Relaxed structures from a DFT study of the etch step *TiF + HF(g) → *TiF-F + H (on 1 O) (HF splitting its H-F bond) on fluorinated rutile TiO2(110), with 5.2 terminal F and 5.2 bridging F per nm²

They can include metastable forms and reference structures, such as a clean host or a free molecule. Learned potentials proposed many of the starting structures, and made any amorphous part.

A slab (F13H13O72Ti36), relaxed in r2SCAN+rVV10 with the first 54 atoms held:
134
Lattice="10.9719 0 0 3.3121 10.4601 0 0 0 25" pbc="T T F"
H 0.694 0.504 6
H 3.074 2.247 6
H 5.455 3.991 6
H 7.835 5.734 6
H 10.216 7.477 6
H 12.597 9.221 6
H 6.2 1.511 6.433
O 2.484 1.582 6.391
O 4.865 3.325 6.391
H 8.581 3.255 6.433
H 10.962 4.998 6.433
O 7.245 5.068 6.391
H 2.371 6.741 6.433
O 9.626 6.812 6.391
H 4.751 8.485 6.433
O 12.007 8.555 6.391
H 7.132 10.228 6.433
O 3.415 10.299 6.391
O 6.676 0.872 7.001
O 9.057 2.615 7.001
O 11.438 4.358 7.001
O 2.846 6.102 7.001
O 5.227 7.845 7.001
O 7.608 9.588 7.001
Ti 0 0 8.27
Ti 5.486 0 8.27
O 9.032 0.152 8.27
O 4.321 1.591 8.27
Ti 2.381 1.743 8.27
Ti 7.867 1.743 8.27
O 11.413 1.895 8.27
O 6.701 3.335 8.27
Ti 4.761 3.487 8.27
Ti 10.247 3.487 8.27
O 2.821 3.639 8.27
O 9.082 5.078 8.27
Ti 1.656 5.23 8.27
Ti 7.142 5.23 8.27
O 5.202 5.382 8.27
O 11.463 6.821 8.27
Ti 4.037 6.973 8.27
Ti 9.523 6.973 8.27
O 7.583 7.125 8.27
O 2.871 8.565 8.27
Ti 6.417 8.717 8.27
Ti 11.903 8.717 8.27
O 9.963 8.869 8.27
O 5.252 10.308 8.27
O 6.676 0.872 9.538
O 9.057 2.615 9.538
O 11.438 4.358 9.538
O 2.846 6.102 9.538
O 5.227 7.845 9.538
O 7.608 9.588 9.538
O 2.408 1.733 10.279
O 4.787 3.476 10.279
O 7.169 5.22 10.281
O 9.55 6.964 10.279
O 11.93 8.706 10.28
O 3.335 10.448 10.28
O 8.622 0.721 11.523
Ti 6.679 0.849 11.506
O 11 2.464 11.53
Ti 9.053 2.591 11.507
O 7.142 2.74 11.545
O 2.409 4.208 11.525
Ti 11.437 4.335 11.497
O 9.522 4.483 11.549
O 4.791 5.951 11.526
Ti 2.843 6.079 11.5
O 11.903 6.228 11.546
O 7.171 7.694 11.524
Ti 5.228 7.82 11.499
O 3.312 7.97 11.546
O 9.553 9.439 11.53
Ti 7.605 9.566 11.496
O 5.692 9.713 11.543
Ti 1.163 0.827 11.583
O 4.763 0.997 11.551
Ti 3.541 2.568 11.568
Ti 5.92 4.311 11.571
Ti 8.298 6.051 11.58
Ti 10.675 7.795 11.566
Ti 13.072 9.545 11.556
O 2.392 1.737 12.817
O 4.777 3.481 12.82
O 7.157 5.221 12.822
O 9.539 6.967 12.819
O 11.921 8.715 12.826
O 3.328 10.45 12.819
O 6.72 0.854 13.527
O 9.072 2.58 13.53
O 11.464 4.335 13.517
O 2.871 6.071 13.519
O 5.256 7.819 13.519
O 7.627 9.557 13.513
Ti 10.309 3.404 14.698
Ti 1.731 5.13 14.719
Ti 4.108 6.882 14.704
Ti 6.484 8.635 14.718
Ti 8.87 10.374 14.688
O 9.043 0.163 14.807
O 4.359 1.545 14.779
Ti 7.945 1.646 14.772
O 11.411 1.895 14.79
O 6.743 3.291 14.809
O 2.819 3.642 14.777
O 9.125 5.037 14.79
O 5.208 5.389 14.777
O 11.504 6.777 14.792
O 7.588 7.135 14.786
O 2.912 8.514 14.772
Ti 11.974 8.618 14.848
O 9.97 8.875 14.775
O 5.299 10.262 14.782
Ti 2.441 1.668 14.906
Ti 4.833 3.404 14.896
Ti 7.203 5.155 14.91
Ti 9.575 6.907 14.909
Ti 3.378 10.388 14.904
F 6.657 0.851 16.014
F 9.084 2.631 16.021
F 11.459 4.339 16.014
F 2.87 6.082 16.016
F 5.244 7.826 16.016
F 7.632 9.572 16.009
F 4.734 3.506 16.644
F 11.927 8.728 16.642
F 2.391 1.744 16.655
F 7.146 5.248 16.66
F 9.534 6.984 16.66
F 3.369 10.396 16.658
H 12.016 10.178 17.699
F 8.599 0.617 17.917

A slab (F13H13O72Ti36), relaxed in r2SCAN+rVV10 with the first 54 atoms held:
134
Lattice="10.9719 0 0 3.3121 10.4601 0 0 0 25" pbc="T T F"
H 0.694 0.504 6
H 3.074 2.247 6
H 5.455 3.991 6
H 7.835 5.734 6
H 10.216 7.477 6
H 12.597 9.221 6
H 6.2 1.511 6.433
O 2.484 1.582 6.391
O 4.865 3.325 6.391
H 8.581 3.255 6.433
H 10.962 4.998 6.433
O 7.245 5.068 6.391
H 2.371 6.741 6.433
O 9.626 6.812 6.391
H 4.751 8.485 6.433
O 12.007 8.555 6.391
H 7.132 10.228 6.433
O 3.415 10.299 6.391
O 6.676 0.872 7.001
O 9.057 2.615 7.001
O 11.438 4.358 7.001
O 2.846 6.102 7.001
O 5.227 7.845 7.001
O 7.608 9.588 7.001
Ti 0 0 8.27
Ti 5.486 0 8.27
O 9.032 0.152 8.27
O 4.321 1.591 8.27
Ti 2.381 1.743 8.27
Ti 7.867 1.743 8.27
O 11.413 1.895 8.27
O 6.701 3.335 8.27
Ti 4.761 3.487 8.27
Ti 10.247 3.487 8.27
O 2.821 3.639 8.27
O 9.082 5.078 8.27
Ti 1.656 5.23 8.27
Ti 7.142 5.23 8.27
O 5.202 5.382 8.27
O 11.463 6.821 8.27
Ti 4.037 6.973 8.27
Ti 9.523 6.973 8.27
O 7.583 7.125 8.27
O 2.871 8.565 8.27
Ti 6.417 8.717 8.27
Ti 11.903 8.717 8.27
O 9.963 8.869 8.27
O 5.252 10.308 8.27
O 6.676 0.872 9.538
O 9.057 2.615 9.538
O 11.438 4.358 9.538
O 2.846 6.102 9.538
O 5.227 7.845 9.538
O 7.608 9.588 9.538
O 2.404 1.736 10.279
O 4.784 3.478 10.28
O 7.166 5.223 10.28
O 9.547 6.966 10.279
O 11.928 8.71 10.279
O 3.333 10.45 10.281
O 8.619 0.723 11.531
Ti 6.681 0.849 11.5
O 4.761 0.999 11.541
O 10.999 2.466 11.528
Ti 9.056 2.602 11.5
O 7.14 2.742 11.542
O 2.409 4.21 11.534
Ti 11.44 4.339 11.496
O 9.52 4.486 11.54
O 4.79 5.953 11.527
Ti 2.851 6.085 11.504
O 11.903 6.23 11.544
O 7.17 7.697 11.534
Ti 5.228 7.825 11.506
O 3.311 7.973 11.54
O 9.552 9.439 11.529
Ti 7.608 9.574 11.497
O 5.691 9.715 11.544
Ti 1.166 0.834 11.584
Ti 3.546 2.573 11.567
Ti 5.923 4.314 11.576
Ti 8.298 6.058 11.576
Ti 10.68 7.795 11.569
Ti 13.073 9.551 11.554
O 2.398 1.729 12.818
O 4.777 3.479 12.82
O 7.156 5.221 12.821
O 9.541 6.965 12.819
O 11.924 8.708 12.824
O 3.327 10.452 12.82
O 6.689 0.856 13.521
O 9.074 2.604 13.52
O 11.446 4.34 13.512
O 2.877 6.096 13.522
O 5.236 7.822 13.527
O 7.631 9.578 13.518
Ti 7.933 1.661 14.707
Ti 10.314 3.405 14.719
Ti 1.725 5.146 14.686
Ti 6.481 8.633 14.698
Ti 8.858 10.384 14.72
O 9.026 0.166 14.76
O 4.359 1.551 14.807
O 11.414 1.912 14.768
O 6.735 3.297 14.803
O 2.818 3.645 14.758
O 9.119 5.039 14.804
O 5.201 5.399 14.787
O 11.502 6.785 14.79
Ti 4.1 6.896 14.762
O 7.588 7.139 14.771
O 2.909 8.526 14.81
O 9.965 8.883 14.781
O 5.286 10.267 14.804
Ti 2.436 1.675 14.906
Ti 4.817 3.421 14.906
Ti 7.199 5.16 14.909
Ti 9.576 6.903 14.908
Ti 11.951 8.645 14.853
Ti 3.368 10.39 14.9
F 6.699 0.856 16.02
F 9.077 2.593 16.018
F 11.461 4.345 16.008
F 2.853 6.045 16.01
F 5.276 7.828 16.019
F 7.626 9.568 16.015
F 10.926 0.066 16.647
F 11.919 8.749 16.644
F 2.369 1.774 16.654
F 4.737 3.523 16.654
F 7.139 5.255 16.658
F 9.526 6.994 16.659
H 13.356 8.366 17.717
F 3.192 7.947 17.912
